DFT results

GaN, Sn–H complex (Sn_Ga–H_i) by DFT-HSE06 => binding energy Eb (Sn_Ga• + H_i• -> (Sn_Ga-H_i)••, positive if bound) -0.49 eV, binding energy Eb (Sn_Ga• + H_i′ -> (Sn_Ga-H_i)×, positive if bound) 0.98 eV
tetragonal MgGeN2 (No. 122), Mg vacancy, Δμ from equilibrium with the host's decomposition products by r²SCAN with HSE06 band edges (remark: further charges may be stable) => formation energy (charge +4, Fermi level at VBM) 4.18 eV, formation energy (charge +3, Fermi level at VBM) 4.49 eV, formation energy (charge +2, Fermi level at VBM) 4.85 eV, formation energy (charge +1, Fermi level at VBM) 6.16 eV, formation energy (charge 0, Fermi level at VBM) 5.96 eV, formation energy (charge -1, Fermi level at VBM) 7.35 eV
monoclinic HfO2, W–vacancy complex (W_Hf–V_O) by DFT-r2SCAN => binding energy Eb (W_Hf•• + V_O•• -> (W_Hf-V_O)••••, positive if bound) -0.75 eV, binding energy Eb (W_Hf• + V_O•• -> (W_Hf-V_O)•••, positive if bound) -0.12 eV, binding energy Eb (W_Hf× + V_O•• -> (W_Hf-V_O)••, positive if bound) 0.28 eV, binding energy Eb (W_Hf× + V_O• -> (W_Hf-V_O)•, positive if bound) 0.63 eV, binding energy Eb (W_Hf× + V_O× -> (W_Hf-V_O)×, positive if bound) 0.88 eV, binding energy Eb (W_Hf′ + V_O× -> (W_Hf-V_O)′, positive if bound) 1.24 eV
CdZn4Te4S (Imm2), Cd and Zn on each other's sites, charge: 0 by r²SCAN+rVV10 => formation energy of a close antisite pair 0.14 eV
zircon-type ZrSiO4, F diffusing interstitially, 1+ charge state by RPA+ on HSE06's orbitals (remark: At the highest saddle the closed shell isn't the lowest electronic state; this method missed its lab check) => migration barrier along [0 1 0] 1.93 eV
rhombohedral Sr3Sc(BO3)3 (No. 148), neutral B vacancy, under boron-rich conditions by DFT-r2SCAN => formation energy before relaxation 10.78 eV, net magnetic moment change Δμ 1 μB
Co2MnGe0.5Ga0.5 (No. 225), random substitutional alloy by DFT-r2SCAN => ⟨dNN(Co–Ge)⟩ 2.45 angstrom, ⟨dNN(Co–Ga)⟩ 2.47 angstrom
monoclinic PdGeBi (No. 12) by r²SCAN+rVV10 => cell volume per atom 22 Å³/atom
α-NaFeO2-type SrHfN2 (No. 166), (10-11) facet, top layer a half-occupied layer of Sr, then N, from the bulk band edges by DFT-r2SCAN (remark: The ionisation energy lies outside the usual range, so it may be wrong) => valence band maximum below the vacuum level 1.8 eV
orthorhombic Y3AsO6 (No. 36), (010) facet, top layer As, then 2 O, O and 2 Y by DFT-r2SCAN => E_CBM − ESS (lowest unoccupied surface state) 2.97 eV, scalar surface stress ½ Tr f (positive if tensile) 0.8 N/m
U3Si2C2 (I4/mmm) by DFT-r2SCAN => nearest-neighbour Si–C distance 1.89 angstrom, nearest-neighbour U–C distance 2.26 angstrom, nearest-neighbour U–Si distance 3.03 angstrom
BiScO3 (C2/c), (111) surface, ending in half a plane of O over Bi, from the bulk band edges by DFT-HSE06 => CBM depth below vacuum 2.1 eV